DFT results

Ni at the Σ7 (321)[-111] STGB of bcc W, 0.94 nm² per solute atom / RPBE (remark: the same calculation in r2SCAN missed its lab check) / segregation energy from a substitutional site in bulk W (negative if bound) (most stable site) -1.23 eV